Calculated properties

r²SCAN+rVV10 gives the band of the symmetric Hf-Cl stretch of Cl bonded to Hf (one mode per cell) at the reacting site after the step Si-H* + HfCl4 → Si-HfCl3* + HCl on 2×1-reconstructed (100) face of silicon with one hydrogen atom chemisorbed on every dimer atom (cell covering 1.2 square nanometres) (remark: not checked against measurements; this method's intensities are noisy on Si and Ge, and weak ones by twofold or more; the product may have lower forms) an IR intensity per cell with the field normal to the surface of 8.1 km/mol.
rev-vdW-DF2 predicts that the band of the rock of CH3 bonded to Ga (3 modes per cell) at the reacting site after the step O-H* + GaMe3 → O-GaMe2* + CH4 on Q³ α-cristobalite SiO2(101) surface (4.9 SiOH nm⁻²) (cell covering 1.6 square nanometres) (remark: not checked against measurements; the product may have lower forms) has an IR intensity per cell with the field normal to the surface of 52 km/mol.